C2CoCuN2 (Cc) | r²SCAN | ΔEf 0.38 eV/atom
B4NbTaW2 (Pmm2) | r²SCAN | ΔEf -0.64 eV/atom
Cs4Co3F12 (R-3m) | r2SCAN+U | ΔEf -2.60 eV/atom
LiCr2BO8 (P-4) | r²SCAN | ΔEf -1.97 eV/atom
InSr3 (Fm-3m) | r²SCAN | ΔEf -0.19 eV/atom
TaFeSi (P-62m) | r²SCAN | ΔEf -0.52 eV/atom
Fe3CoB4 (Pmm2) | r²SCAN | ΔEf -0.26 eV/atom
MgSO3·5H2O (P1), no spin | r2SCAN+rVV10 | ΔEf -1.30 eV/atom
Li7Rh (Pmna) | r²SCAN | ΔEf -0.01 eV/atom
YAlO3 (Pnma) | r2SCAN+rVV10 | ΔEf -3.71 eV/atom; vs experiment: formation enthalpy -1813.4 kJ/mol (perovskite, 298 K)
Cl2Cu2HgS (C2/m) | r2SCAN+rVV10 | ΔEf -0.53 eV/atom
CsAs2F7 (P-1) | r²SCAN | ΔEf -2.45 eV/atom
NaF (P63/mmc) | HSE06 | ΔEf -2.78 eV/atom; vs experiment: NaF (rocksalt, Fm-3m): formation enthalpy -576.5 kJ/mol, or -2.988 eV/atom (298 K)
cadmium pyrosulfate (CdS2O7) (C2) | r²SCAN | ΔEf -1.40 eV/atom
silicon(IV) oxide (SiO2) (I-42d) | r2SCAN0 | ΔEf -3.10 eV/atom; vs experiment: SiO2 (phase not stated): formation enthalpy -910.9 kJ/mol (298.15 K, solid)
HgSnTe4Tl2 (I-42m) | r²SCAN | ΔEf -0.30 eV/atom
AuNb6Pt (Pm-3) | r²SCAN | ΔEf -0.30 eV/atom
B5CrNi3 (Cmcm) | r²SCAN | ΔEf -0.28 eV/atom
NiTlY (Pnma) | r²SCAN | ΔEf -0.35 eV/atom
caesium dicyanamide (CsC2N3) (P1) | PBEsol | ΔEf -0.24 eV/atom
BrPtS (C2/m) | r2SCAN+rVV10 | ΔEf -0.33 eV/atom
BGaLi2Se4 (I-4) | HSE06 | ΔEf -0.84 eV/atom
Cd3CsK2P3 (P63/mcm) | r²SCAN | ΔEf -0.46 eV/atom
Tb2ReOs3 (P63/mmc) | PBE | ΔEf -0.26 eV/atom
N4Ta3Zr5 (P4/mmm) | r²SCAN | ΔEf -1.30 eV/atom
AlKS2 (C2), non-spin-polarized | PBE | ΔEf -1.23 eV/atom
CoFeS3Se (Pm) | r²SCAN | ΔEf -0.41 eV/atom
Co2IBr2Cl (P2221) | r2SCAN+U+rVV10 | ΔEf -0.62 eV/atom
CsRbPoF6 (F-43m) | r²SCAN | ΔEf -2.65 eV/atom
PbPt2O6 (Pnnm), no spin | r²SCAN | ΔEf -0.68 eV/atom
potassium trichloride (KCl3) (P2/m) | r²SCAN | ΔEf -1.17 eV/atom
CrS3Si (Cmce) | PBE | ΔEf -0.63 eV/atom